First-principles data

Q: What does r2SCAN meta-GGA give for a substitutional fluorine impurity (F_O) in an amorphous oxide of In and Zn in the atomic ratio 1:2 (O site originally coordinated by two Zn at 1.95 and 1.98 Å and two In at 2.17 and 2.28 Å) (remark: a learned potential made the glass; not checked against measurements; one site in one model; may include the glass's own relaxation)?
A: The Fermi level, counted upwards from the conduction band minimum, at which the ion takes two electrons and parts into a neutral O vacancy and a distant ion (charge +1) is 1.10 eV.

Q: What does HSE06 hybrid DFT give for the O-site Cl dopant in amorphous InGaZnO (In/Ga/Zn = 2/3/1) (first coordination shell of the O site before defect formation: Ga 1.86 Å, Zn 2.05 Å, In 2.10 Å, In 2.30 Å) (remark: a learned potential made the glass; not checked against measurements; one site in one model)?
A: The Fermi level, counted upwards from the conduction band minimum, at which the ion takes two electrons and parts into a neutral O vacancy and a distant ion (charge +1) is 0.17 eV.